| crystal | space group | functional | remark | cell volume per atom [Å³/atom] |
|---|---|---|---|---|
| Cr1 Mo1 O8 Sr2 | I-4m2, No. 119 | DFT (PBE) | doubtful | 17 |